PtCoFe6 [P4/mmm]; PET-OMat-S (machine-learned potential); single-crystal elastic constant C44 108.5 GPa
AlGaRb6O6 [Cm], -1.2% biaxial strain parallel to (001); GGA-PBE; V/N 21 Å3/atom